formula & symmetry & theory & remark & atomic volume [Å³ per atom] \\
\hline
CuPt-ordered AsIn$_2$P & R3m, no. 160 & PET-MAD-S 1.6 (machine-learned potential) & - & 27.0 \\
CsBr2 & C2/m & PBEsol & - & 44.6 \\
TaNiRh & C2 & MACE-MPA-0 (machine-learned potential) & doubtful & 14.4 \\
LuB12 & Fm-3m & PBEsol & - & 7.8 \\
CoIr$_3$ & Imm2, no. 44 & MACE-MPA-0 (machine-learned potential) & - & 13.7 \\
Nb4CoAg2 & Cmmm & r²SCAN+rVV10 & - & 16.4 \\
F$_7$RbTl$_2$ & Cmmm, no. 65 & PBEsol & - & 16.8 \\
C$_3$CrMoW & Amm2, no. 38 & HSE06 & - & 9.5 \\